First-principles data

We ran PET-OMAD-S (machine-learned potential) on Cd2Hg2MgSe5 (I-4m2, #119) and found that its mean atomic volume is 28.0 Å^3/atom.
We ran r²SCAN+D3(BJ) on thiourea phase I (CH4N2S) and found that its mean atomic volume is 10.6 Å^3/atom.